We ran HSE06 on extra O atom at an interstitial site near the amorphous SiO2/amorphous InGaZnO4 interface (depth 5.7 Å in a-InGaZnO4 from interface 1, coordination: 1 In + 1 O + 1 Zn (q = +2), 2 Ga + 1 In + 1 Zn (q = -2)) (remark: one site in one model; the glass itself may hold the carrier; includes a wider rearrangement of the stack; the defect moves or rebonds away from this site; not converged with the cell's size; its depth differs with its charge; this method missed its lab check; includes rebonding) and found that its total mass-weighted displacement, 0/-2 is 24.0 amu^½ Å.
When gaseous CH2FO (name: fluoromethoxy radical) is calculated with binary-encounter-Bethe (BEB) theory on G0W0 levels//ωB97X-D3(BJ) (remark: not checked against measurements), the Maxwellian EII rate coefficient at kT_e = 2 eV is 2.5e-17 m³/s, the Maxwellian EII rate coefficient at kT_e = 3 eV is 3.4e-16 m³/s, the Maxwellian EII rate coefficient at kT_e = 5 eV is 3.3e-15 m³/s and the Maxwellian EII rate coefficient at kT_e = 10 eV is 2.4e-14 m³/s.
When an O atom (bonded to 2 Ga and 2 Zn at 1.88 to 2.11 Å) in amorphous oxide with a metal composition of In:Ga:Zn = 1:3:6 (defect-free, melt-quenched sample 8) is calculated with LAK on r²SCAN geometries (remark: such values missed their lab check; a learned potential made the glass), the ¹⁷O quadrupole coupling C_Q (eQV_zz/h) is 1.44 MHz.
We ran HSE06 (partly with r²SCAN force constants) + T-matrix and Boltzmann transport on a Ru dopant on an In site in bixbyite In2O3 (Ia-3, No. 206) (In site of S6 symmetry, q = +2, 3 unpaired e⁻, no free-carrier scattering, nd = 1×10²⁰ cm⁻³) (remark: the same calculation in r2SCAN missed its lab check on dopants that give free carriers; the defect's scattering is probably a little low; leaves out scattering by the defect's spin or reorientation; the change in the bonds probably reaches beyond the atoms calculated) and found that its relative reduction in κph (300 K) is 7.9 % and its 1/κ_defective − 1/κ_pristine at 300 K is 6.7 m K/kW.
We ran optB88-vdW//rev-vdW-DF2 on Al(iPr-amd)(C2H5)2* -> Al(C2H5)2* + iPr-amd* on the Al-terminated (100) surface of NiAl (iPr-amd: N,N'-diisopropylacetamidinate) (remark: the same calculation in rev-vdW-DF2 missed its lab check) and found that its apparent activation energy relative to the gas-phase reactant is -1.84 eV.
We ran rev-vdW-DF2 on an ordered monolayer of the phosphonic acid C11H23O3P (R-PO(OH)2 → RPO3H* + H*, R = undec-10-enyl, H* on a surface anion) on bare SnO2(110) in the rutile structure (3.11 molecules/nm², 2 per cell) (remark: sensitive to the slab's thickness; a proton has passed between the heads, so the equation gives their average form) and found that its number of tail bonds in the gauche conformation is 0 per cell, its average number of bonds to the surface is 1.5 per molecule and its average O–Sn bond length (molecule–surface) is 2.10 Å.
We ran r²SCAN on an ordered alloy with S substituting for 1 of 16 Cu atoms in Cu (Fm-3m, No. 225) (neutral Cu15S cell of space group Im-3m, uniaxial tension along [110], other stress components relaxed) and found that its strain energy at 10% tensile strain is 22.3 meV/atom.
When *CH3CH2I → *C2H5 + *I on CO*-precovered Ir(111), 7.8 CO* nm⁻² (surface cell area 1.03 nm²) is calculated with rev-vdW-DF2 (remark: the barrier may be too high, as the path starts above the reactants' lowest state; the layer rearranges into a higher form than its reference, and a lower one may exist; further bonds break past the saddle), the C-I bond length in the transition state (breaking bond) is 2.96 Å, the absolute value of the transition-state imaginary frequency, frozen slab is 164 cm⁻¹, the Bader charge on the adsorbate in the transition state (net) is 0.30 e and the ZPE(TS) − ZPE(reactant state) is -0.17 eV.
We ran RPBE//r²SCAN+rVV10 on the reaction Pb(C2H5)2* → Pb vacancy + Pb(C2H5)2(g) at a top Pb atom (originally bonded to 7 F) on beta-PbF2 (111) (1.35 nm² surface cell) (remark: not checked against measurements; a state may be metastable; includes a rearrangement of the surface; may include a rearrangement of the surface; the vacancy's form may be peculiar to r2SCAN+rVV10) and found that its energy required for desorption of the etch product is 0.18 eV.
We ran PBE0-D3(BJ)//ωB97X-D3(BJ) on the reactant complex of the gas-phase ligand exchange Al(CH3)2Cl + Al(N(CH3)2)3 → Al(N(CH3)2)(CH3)Cl + Al(N(CH3)2)2(CH3) (spin singlet) (remark: not checked against measurements) and found that its relative enthalpy at 298 K (vs. separated reactants) is -179.9 kJ mol⁻¹.
We ran HSE06 on interstitial H near the interface of SiO2 on relaxed Si0.25Ge0.75(001) (depth 8.6 Å in Si0.25Ge0.75 from interface 1, 1 Ge + 1 Si neighbours for q = +1, 1 Si for q = -1) (remark: one site in one model) and found that its spin-only total magnetic moment of the supercell, charge state 0 is 1 μ_B, its closest-neighbor bond length of the H atom, to Si, charge state 0 is 1.608 Å, its q_IAO(H), charge state 0 is -0.09 e and its largest Hirshfeld-projected spin on any one atom, an Ge atom, charge state 0 is 0.24 μ_B.
We ran r²SCAN-D4//ωB97X-D3(BJ) on gaseous SbMe2(NEt2) (name: (diethylamido)dimethylantimony) (remark: not checked against measurements) and found that its vertical ionisation energy (VIE) is 7.32 eV and its adiabatic IP is 6.79 eV.
When Mo on Ga's site in β-Ga2O3 (C2/m) (tetrahedral Ga site, charge +1, 2 unpaired electrons, no free-carrier scattering, 1e20 defects/cm³, averaged over directions) is calculated with r²SCAN + T-matrix and Boltzmann transport (remark: this method missed its lab check on dopants that give free carriers; the defect's scattering is probably a little low; leaves out scattering by the defect's spin or reorientation), the κ_lat(200 K) is 19.1 W/mK, the κ_lat(400 K) is 10.1 W/mK and the κ_lat(600 K) is 7.02 W/mK.
When an O vacancy (charge +2; 3.3 Å into the amorphous Al2O3 from the interface; nearest its centre are Al at 2.1 Å, Al at 2.2 Å and O at 2.4 Å) in a stack of amorphous Al2O3 on an amorphous In3GaZn2O8 substrate is calculated with PBEsol on HSE06 geometries (remark: atoms' shifts narrowly missed their lab check; one small model of the interface; includes a wider rearrangement of the stack), the change in initial-state Al 2p binding energy caused by the defect at one atom 2.1 Å from its centre is 0.89 eV, the change in initial-state Al 2p binding energy caused by the defect at one atom 2.2 Å from its centre is 0.33 eV, the initial-state O 1s binding-energy shift caused by the defect (one atom 2.4 Å from the defect's centre, the 4th highest in value of 4 sorts there) is 0.71 eV, the defect-induced O 1s BE shift without final-state effects (one atom 2.4 Å from the defect center, 3rd highest signed value of the 4 site types there) is 0.83 eV, the defect-induced chemical shift of the oxygen 1s binding energy (initial state, one atom, 2nd highest value among 4 environments at 2.4 Å from the defect centre) is 1.00 eV and the change in O 1s binding energy on introducing the defect (initial-state model, single-atom value, highest among 4 kinds of site 2.4 Å from the defect centre) is 1.14 eV.
We ran ωB97M-V//r²SCAN+rVV10 with a CCSD(T) cluster correction on the reaction GeH4(g) + Cl* → GeH3* + HCl(g) (exchange with a surface group; the two bonds swap partners) at a surface Sn atom next to Ge on Cl-covered Ge(001)-2×1 (2.56 nm² cell) (remark: not checked against measurements) and found that its energy barrier measured from the adsorbed state is 1.69 eV, its apparent barrier referenced to separated reactants is 1.48 eV, its reverse barrier height with respect to the products in their adsorbed state is 1.67 eV and its energetic span of the reaction path, desorption included (largest rise from any state to a later one) is 1.69 eV.
When a N dopant on an O site complexed with an Ag dopant on a Zn site in wurtzite ZnO (P6_3mc, No. 186) (charge +1, spin 1/2, about Cs symmetry, nucleus: Ag with 1 N at 2.12 Å, 2 O at 2.32 to 2.33 Å and 1 Zn at 2.71 Å, part of the defect, 2.12 Å from the atom with the most spin) is calculated with PBEsol on HSE06 geometries (remark: this charge is never the stable one; the ground state is unsure), the site spin magnetisation (Voronoi-cell integration) is 0.020 electrons.
When AlN(0001), with NH2 on three in four of the top Al atoms and NH3 on the rest, after adsorbing 1.0 HCl per nm² (1.00 nm² cell) is calculated with r²SCAN+rVV10 (remark: a rebuilt layer, which a real surface needn't reach; from a provisional projection; the polar slab has an unscreened field), the average H–N ICOHP of added H bonded to 1 N is -9.12 eV and the average H–N ICOBI of added H atoms coordinated to 1 N is 0.82.
We ran PBEsol on rescaled r²SCAN geometries on Br at an interstitial site in Al2 Pt1 (Fm-3m, No. 225) (energetically most favorable site, Br from gaseous Br2 dislodges Pt and takes its place, 8 Al and 1 Pt around Br, host Pt moved off regular sites) (remark: not checked against measurements; the lowest interstitial has a host atom off its site, which may take a high barrier to reach; in the undisturbed crystal it would dissolve less, bind to vacancies much more strongly and perhaps move faster) and found that its dissolution energy neglecting zero-point vibrations is 0.82 eV and its solution energy E_sol with r²SCAN ZPE is 0.83 eV.
When a Ti dopant on a Si site complexed with a S dopant on a C site in 4H-SiC (4H polytype, charge +1, spin 1/2, on the quasi-cubic site of C and the quasi-cubic site of Si, about Cs symmetry, nucleus: Si with 3 C at 1.84 to 1.85 Å and 1 S at 2.17 Å, 3.78 Å from the atom with the most spin, mean of 2 alike) is calculated with HSE06 (remark: not fully relaxed; the isotropic part lacks core polarization), the A_iso(²⁹Si) is -14.6 MHz and the ²⁹Si dipolar hyperfine coupling T (A∥ = a_iso + 2T) is -1.31 MHz.
When Ru on Sc's site at the antiphase boundary on (111) in Al3Sc (Pm-3m) (with a shift of 1/2[1-10], relative to its site in the bulk) is calculated with PBEsol on rescaled r²SCAN geometries (VASP) (remark: not checked against measurements; the reference site may not be converged; a lower structure may be missing), the E_site at d = 1.2 Å from the fault center (neighbors: 11 Al, 1 Sc) is -0.922 eV and the E_site at d = 3.5 Å from the fault center (next to 12 Al) is -0.142 eV.
We ran HISS on Mo substituting for Si near the interface of amorphous SiO2 on single-layer MoS2 (distance to interface 2 = 6.9 Å, in a-SiO2, O coordination number 4) (remark: one site in one model; includes a wider rearrangement of the stack; the same calculation in HSE06 missed its lab check) and found that its spacing of the (q/q−1) and (q+1/q) charge transition levels, U_eff = ε(q/q−1) − ε(q+1/q), at q = 0 is 3.76 eV.
When the band of the O-H stretch of hydrogen-bonded OH bonded to Si (the higher in wavenumber of 2 such; one mode per cell) at the reacting site after the step O-H* + Mo(NMe2)4 → O-Mo(NMe2)3* + HNMe2 on alpha-cristobalite SiO2 (101) surface carrying 4.9 × 10¹⁴ single silanols/cm² (cell area 1.6 nm²) is calculated with PBEsol (remark: the product may have lower forms), the mean bond distance of the stretching bonds is 0.999 Å.
We ran LAK on r²SCAN geometries on an O atom (bonded to 4 In at 2.15 to 2.34 Å) in amorphous oxide with a metal composition of In:Ga:Zn = 3:1:1 (defect-free, melt-quenched sample 6) (remark: such values missed their lab check; a learned potential made the glass) and found that its ¹⁷O quadrupole coupling C_Q (eQV_zz/h) is 3.43 MHz.
We ran r²SCAN+rVV10 on Be-Si co-doped wurtzite GaN with 4.17% Be and 4.17% Si on the cation sites (stress-free, Ga44Be2Si2N48 SQS supercell, one configuration, monodomain) and found that its clamped-ion piezoelectric constant e33 is -0.86 C/m2, its e33, ionic part is 1.61 C/m2 and its clamped-ion elastic constant C33 is 476 GPa.